Sc-Zn compound ScZn3 in Cmcm / r²SCAN / unscreened plasma energy of the conduction electrons 5.13 eV / minimum Drude plasma frequency over polarization directions 4.38 eV / lowest volume plasmon energy E_p 13.58 eV / LSPR quality factor −ε′/ε″ (λ = 633 nm) 0.57 / solar-weighted absorptance of an optically thick sample 36 % / fraction of daylight transmitted by a 10-nm-thick film 31 %
strontium hafnium antimonide SrHfSb2 in R-3m / r2SCAN+rVV10 / unscreened plasma energy of the conduction electrons 2.34 eV / minimum Drude plasma frequency over polarization directions 1.93 eV / lowest volume plasmon energy E_p 14.50 eV / LSPR quality factor −ε′/ε″ (λ = 633 nm) 0.01 / solar-weighted absorptance of an optically thick sample 58 % / fraction of daylight transmitted by a 10-nm-thick film 48 %
Cu-Au-Al-Sn compound Cu2Au4AlSn in R-3m / r²SCAN / unscreened plasma energy of the conduction electrons 7.47 eV / lowest volume plasmon energy E_p 12.33 eV / LSPR quality factor −ε′/ε″ (λ = 633 nm) 0.74 / solar-weighted absorptance of an optically thick sample 26 % / fraction of daylight transmitted by a 10-nm-thick film 23 % / width of the hyperbolic frequency range 0.00 eV
Ba-Rh-Al compound BaRhAl11 in C2/m / r²SCAN / unscreened plasma energy of the conduction electrons 5.47 eV / minimum Drude plasma frequency over polarization directions 4.11 eV / lowest volume plasmon energy E_p 14.56 eV / LSPR quality factor −ε′/ε″ (λ = 633 nm) 0.61 / solar-weighted absorptance of an optically thick sample 26 % / fraction of daylight transmitted by a 10-nm-thick film 14 %